monoclinic ZrO2, Nb_Zr-Si_Zr pair, charge 0, spin 1/2, about C1 symmetry, nucleus: O with 3 Zr at 2.13 to 2.21 Å and 1 Nb at 2.24 Å, 2.24 Å from the atom with the most spin by r2SCAN on HSE06 geometries -> quadrupole coupling eQVzz/h of ¹⁷O -1.36 MHz, net spin on the atom (in its Voronoi cell) 0.028 electrons
hexagonal La2O3 (No. 164), Al_La-Y_La pair, charge +1, spin 1/2, about C1 symmetry, nucleus: O with 1 Y at 2.30 Å, 3 La at 2.41 to 2.50 Å and 1 O at 2.47 Å, 2.47 Å from the atom with the most spin by r2SCAN on HSE06 geometries (remark: a lower, rearranged state exists) -> quadrupole coupling eQVzz/h of ¹⁷O -3.92 MHz, net spin on the atom (in its Voronoi cell) 0.233 electrons
ordered Hf0.5Zr0.5O2 (No. 7), F_O-W_Hf pair, polar orthorhombic phase, Hf and Zr in alternate (001) planes, charge +1, spin 1, on the O site with 2 Hf and 1 Zr at a mean 2.11 Å, about C1 symmetry, nucleus: O with 1 W at 2.07 Å, 2 Zr at 2.15 to 2.28 Å and 1 Hf at 2.23 Å, 2.07 Å from the atom with the most spin by r2SCAN on HSE06 geometries (remark: the sign means little, as η is near 1) -> quadrupole coupling eQVzz/h of ¹⁷O -1.47 MHz
monoclinic HfO2 (P21/c), In on Hf's site next to Ta on Hf's site, charge -1, spin 1/2, about C1 symmetry, nucleus: O with 1 Hf at 2.01 Å, 1 Ta at 2.01 Å and 1 In at 2.24 Å, 2.01 Å from the atom with the most spin by PBEsol on HSE06 geometries (remark: the sign means little, as η is near 1) -> quadrupole coupling eQVzz/h of ¹⁷O 1.14 MHz
zircon (ZrSiO4), P_Si-P_Si pair, charge +1, spin 1/2, about Cs symmetry, nucleus: O with 1 P at 1.52 Å and 2 Zr at 2.27 to 2.34 Å, 2.27 Å from the atom with the most spin by r2SCAN on HSE06 geometries (remark: this charge is never the stable one) -> quadrupole coupling eQVzz/h of ¹⁷O -5.12 MHz, net spin on the atom (in its Voronoi cell) 0.032 electrons
corundum (Al2O3), Ge_Al-Zr_Al pair, charge -1, spin 1/2, about C3 symmetry, nucleus: O with 4 Al at 1.81 to 2.02 Å, 4.2 Å from the atom with the most spin, mean of 3 alike by DD-PBE0 on HSE06 geometries (remark: the sign means little, as η is near 1) -> quadrupole coupling eQVzz/h of ¹⁷O 2.16 MHz
hexagonal GeO2, F_O-H_i pair, charge +1, spin 1/2, about C1 symmetry, nucleus: O with 1 H at 0.99 Å and 2 Ge at 1.83 to 1.94 Å, 1.94 Å from the atom with the most spin by r2SCAN on HSE06 geometries (remark: this charge is never the stable one) -> quadrupole coupling eQVzz/h of ¹⁷O 8.91 MHz, net spin on the atom (in its Voronoi cell) 0.085 electrons
zircon-type HfSiO4, F_O-Vac_Hf pair, charge 0, spin 1/2, about C1 symmetry, nucleus: O with 1 Si at 1.63 Å and 2 Hf at 2.11 to 2.28 Å, 2.82 Å from the atom with the most spin by r2SCAN on HSE06 geometries (remark: this charge is never the stable one) -> quadrupole coupling eQVzz/h of ¹⁷O 2.81 MHz, net spin on the atom (in its Voronoi cell) 0.028 electrons